DFT results

We ran vdW-DF-cx on Pb substituting for Au in TiAu4 (C2/m) (1 in 24) and found that its near-Fermi-level density of states (DOS, window half-width ≈ 0.4 eV) is 0.753 states/eV per atom.

We ran DFT (r2SCAN) on a tetragonal Zn₅Au₂Ir(100) slab (I4/mmm, No. 139) (6.0 Å thick film) (remark: doubtful: the cells may differ in a second way, such as a distortion that only some of them made, so their differences needn't come from the stated change) and found that its E_vac − E_F is 4.6 eV.

When a neutral P-on-In antisite (P_In) (next to 4 P) in trigonal Al₄In₂P₅Sb (P3m1, No. 156) (relative to the pure elements, supercell of 36 atoms) is calculated with DFT (PBEsol), the formation energy E_f is 2.0 eV.

We ran PET-OMat-S+D3(BJ) (machine-learned potential) on La3Au3AsP2H3 (R3) and found that its compression modulus is 89 GPa.

When tetragonal AlCoTa₄ (P4/mcc, No. 124) is calculated with HISS, the computed VBM–CBM gap is 0.0 eV.

We ran r2SCAN+D3(BJ) on a Cl atom occupying a Br lattice site (Cl_Br) in triclinic AuSe₆Br₂ (P1̄, No. 2) (1 out of 6) and found that its ΔE_sub is -0.1 eV.

When a neutral Ge-site vacancy (V_Ge) (5-fold site) in tetragonal SnZn₄La₂Ge₃ (P4̄m2, No. 115) (30 atoms per supercell) is calculated with hybrid DFT (HSE06), the near-Fermi-level density of states (DOS, window half-width ≈ 0.4 eV) is 0.234 states/eV per atom.

We ran DFT (PBEsol) on a Pt atom occupying a Nb lattice site (Pt_Nb) in cubic NbO (Pm3̄m, No. 221) (1 out of 12) and found that its near-Fermi-level density of states (DOS, window half-width ≈ 0.4 eV) is 0.428 states/eV per atom.

When Mg3Pd3Ga2 (Cmcm) is calculated with MACE-MPA-0 (machine-learned potential), the polycrystalline shear modulus in the Voigt-Reuss-Hill approximation is 18.46 GPa, the modulus of elasticity (Hill average) is 51.24 GPa, the isotropic Poisson ratio (VRH) is 0.388, the polycrystalline P-wave velocity is 4.003 km s⁻¹, the transverse elastic wave velocity in the polycrystal is 1.711 km s⁻¹ and the elastic Debye temperature θ_D is 221.8 K.

We ran r2SCAN+rVV10 on a Cu atom occupying an Ag lattice site (Cu_Ag) in rhombohedral AgAsO₃ (R3̄, No. 148) (1 out of 8) and found that its ΔE_sub is 0.2 eV.

We ran PET-OMat-S (machine-learned potential) on rhombohedral Bi₂BaLi₄ (R3̄m, No. 166) and found that its compression modulus is 25 GPa.

When a P atom occupying an O lattice site (P_O) in tetragonal Lu₂BaO₄ (I4₁/amd, No. 141) (1 out of 16) is calculated with DFT (PBEsol), the ΔE_sub is 6.1 eV.

We ran PET-MAD-S 1.6 (machine-learned potential) on a neutral Cu-on-Ta antisite (Cu_Ta) in monoclinic TaCu₂KSe₄ (Pm, No. 6) (relative to the pure elements, supercell of 32 atoms) and found that its formation energy E_f is 4.5 eV.

We ran DFT (r2SCAN) on a P atom occupying an O lattice site (P_O) in rhombohedral CoB₂SnO₆ (R3̄, No. 148) (1 out of 18) and found that its M_tot per cell is 8 μB and its maximum local spin moment is 2.686 μB.

When a neutral Cd-on-Zn antisite (site 2 of 2) in CdZn5O6 (P31m) (36-atom cell, from the pure elements) is calculated with PBEsol+D3(BJ) (remark: doubtful: it includes the strain energy of another functional's geometry), the formation energy E_f is 0.8 eV.

When La2SbBr2 (P-3m1) is calculated with rev-vdW-DF2, the average volume per atom is 35 Å3/atom.

When a tetragonal InNi₂U₂(100) slab (P4/mbm, No. 127) (3.7 Å thick film) is calculated with DFT (r2SCAN), the near-Fermi-level density of states (DOS, window half-width ≈ 0.2 eV) is 1.025 states/eV per atom, the spin polarization around the Fermi energy is 47.78 % and the maximum local spin moment is 2.405 μB.

When Te2AsPS (C2/m) is calculated with DD-r2SCANH, the computed VBM–CBM gap is 0.6 eV.

We ran OFR2 on tetragonal Ag₂Pd₄La (I4/mmm, No. 139) and found that its near-Fermi-level density of states (DOS, window half-width ≈ 0.4 eV) is 0.405 states/eV per atom.

When a tetragonal ordered Ge₀.₂Si₀.₈(001) slab (I4₁/amd, No. 141) (13.7 Å thick hydrogen-passivated film) is calculated with DFT (r2SCAN), the surface energy γ relative to the bulk crystal and gas-phase H₂ is 0.476 J/m2.

When a neutral Cu-on-S antisite (Cu_S) in orthorhombic HgCuSI (Pna2₁, No. 33) (32 atoms per supercell) is calculated with r2SCAN+D4, the computed maximum gap around the Fermi energy is 0.585 eV and the computed energy separation between the highest filled and lowest empty states is 0.067 eV.

When a rhombohedral InRuZr₆(101̄0) slab (R3̄, No. 148) (9.3 Å thick film) is calculated with optB88-vdW (remark: doubtful: it includes the strain energy of another functional's geometry), the surface energy per unit area is 1.8 J/m2.

We ran hybrid DFT (HSE06) on an orthorhombic CoYGe₂(100) slab (Cmcm, No. 63) (6.1 Å thick film) and found that its E_vac − E_F is 4.1 eV.

We ran mBEEF on the (110) surface of ScTi2Ru3 (P4/mmm) (8.7 Å film) (remark: doubtful) and found that its near-Fermi-level density of states (DOS, window half-width ≈ 0.2 eV) is 0.727 states/eV per atom.